formula, symmetry, method, ΔH_mix relative to Y2Se2Te (Immm) and Y2S2Te (Immm) [meV per atom]
orthorhombic SSeTeY2, "Imm2, #44", MS0, 12.31